Simulation summary

1. Ti4O5 (I4/m), at 3 GPa: DFT (PBE) lattice constant a 6.603 Å, lattice constant c 4.156 Å, density 4.976 g/cm³, mean distance to the nearest neighbour 2.037 Å, shortest distance from Ti to its first shell of neighbours 2.005 Å, longest distance from Ti to its first shell of neighbours 2.139 Å [measured: TiO1.25 (I4/m) at ambient pressure: a = 6.594 Å (ordered tetragonal superstructure, long annealed at 700 and 400 C)]